Calculated properties

We ran HSE06 on Sr2Zn2Al in Immm and found that its density of states within about 0.2 eV of the Fermi level is 0.527 states/eV per atom, its shear modulus (Hill average) is 16.97 GPa, its Young's modulus (Hill average) is 42.69 GPa, its Poisson's ratio (Hill average) is 0.258, its longitudinal speed of sound in a polycrystal is 3.581 km/s and its transverse speed of sound in a polycrystal is 2.045 km/s.
We ran MACE-MPA-0 (machine-learned potential) on Sc₂S₂Te in Immm, no. 71 and found that its lowest optical phonon at the zone centre (negative if imaginary) is 48.34 cm⁻¹.
When ordered SrAl₁.₅Ga₀.₅S₂Se₂ in Pm, no. 6 is calculated with PBEsol+D3(BJ), the hole mass (harmonic mean over directions) is 0.749 m_e.
We ran optB86b-vdW on Y4HfZrP6 in Cmmm (remark: doubtful: it includes the strain energy of another functional's geometry) and found that its energy of mixing from Y2ZrP3 and Y2HfP3 in the I4/mmm structure is -0.102 meV/atom.
We ran WC on Ru2HfGe2 in I4/mmm (on the lattice of Co2HfGe2) and found that its computed band gap is 0.0 eV.
We ran PBEsol on ScNbRu₄ in F4̄3m, no. 216 and found that its Poisson's ratio (Hill average) is 0.365, its longitudinal speed of sound in a polycrystal is 5.917 km/s, its transverse speed of sound in a polycrystal is 2.725 km/s and its elastic Debye temperature is 366.9 K.
We ran HSE06+BSE on CH₄ in C2/c, no. 15 (under 4 GPa) and found that its binding energy of the lowest direct exciton is 1.247 eV, its energy of the lowest bright exciton is 8.489 eV and its refractive index at 589 nm with excitons is 1.656.
When Ba2IrCu in Amm2 is calculated with HSE06 (remark: doubtful: it includes the strain energy of another functional's geometry), the formation energy is -0.1 eV/atom.
When tetragonal PdO (uniaxial strain ε = +3% along [001]) is calculated with HSE06, the computed band gap is 0.8 eV. Experimentally, unstrained PdO (P42/mmc) has an optical gap of 0.6 eV (298 K, diffuse reflectance).
We ran SevenNet-l3i5 (machine-learned potential) on Hf3Co2Cu in P4/mmm and found that its formation energy is -0.3 eV/atom.
We ran LDA on InGaAlP₃ in P3m1, no. 156 and found that its electron effective mass is 0.11 m_e.
When ordered Ba₀.₅Sr₀.₅AlGaO₄ in P3̄, no. 147 (+1% biaxial strain parallel to (0001), zero out-of-plane strain) is calculated with r²SCAN, the static dielectric constant is 16.
When KGaSi in P6₃/mmc, no. 194 is calculated with PET-MAD-S 1.6+D3(BJ) (machine-learned potential), the formation energy is -0.2 eV/atom.
We ran HSE06 on Cs3K2AgSb2 in R-3m (-3% biaxial strain in the (0001) plane) (remark: without LO-TO splitting) and found that its highest zone-center phonon is 171 cm-1.
When Zr2NbC2N in P-3m1 is calculated with OFR2, the volume is 12 Å³/atom.
We ran rSCAN on LiYTe2 in P-3m1 and found that its volume is 29 Å³/atom.
We ran PET-OMAD-S (machine-learned potential) on ordered Al₁.₅Ga₀.₅S₂Te in Cm, no. 8 and found that its transverse speed of sound in a polycrystal is 2.401 km/s and its elastic Debye temperature is 270.4 K.
We ran r²SCAN on Ga₃NSb₂ in Cm, no. 8 and found that its computed band gap is 0.0 eV.
When Sn₂CuIn in P4/mmm, no. 123 is calculated with PBEsol, the volume is 22 Å³/atom.
When MgTaCu₄ in F4̄3m, no. 216 is calculated with EAM (force field), the volume is 14 Å³/atom.
When MgCu₂Se₂ in P3̄m1, no. 164 is calculated with evGW0@PBEsol, the computed smallest direct gap is 1.131 eV.
When Ca₂MnO₃ in P3̄m1, no. 164 is calculated with PBEsol0, the volume is 12 Å³/atom.
We ran vdW-DF2 on Nb₃Cu₂ in I4/mmm, no. 139 (keeping the V₃Cu₂ lattice) and found that its density of states within about 0.2 eV of the Fermi level is 0.609 states/eV per atom.
When CsNa₂P in R3m, no. 160 is calculated with r²SCAN, the volume is 35 Å³/atom.